- corundum-type indium sesquioxide, under biaxial strain of +2% in the (11-20) plane: SCAN computed direct gap Eg,dir 1.530 eV; vs observed: unstrained In2O3 (cubic, Ia-3): band gap 2.8 eV (direct)